At the SCAN level, Al13Os4 [C2/m] (uniaxial strain ∥ [100]: +1.5%) shows a density of states N(E) averaged over approximately E_F ± 0.4 eV of 0.232 states/eV per atom, an energy difference ΔE with respect to the unstrained lattice of 2.488 meV/atom and an applied uniaxial stress (σ > 0 for tension) of 3.467 GPa.

At the GGA-PBE level, Ti2TaMoCo8 [P3m1] shows a density of states N(E) averaged over approximately E_F ± 0.4 eV of 1.507 states/eV per atom, an electron spin polarization in an energy window around E_F of -9.61 % and a largest atomic spin magnetic moment of 1.038 Bohr magnetons.